| Crystal | Symmetry | Theory | Calculated Eg [eV] |
|---|---|---|---|
| ordered GeTe₀.₇₅Se₀.₂₅ | P2/c | HSE06 | 0.59 |
| Y4Zr3O12 | C2/m | r2SCAN | 3.71 |
| Os₃Te₂Se₄ | Pbca | HSE06 | 0.26 |
| BaSbF₅ | P4/nmm | HSE06 | 6.25 |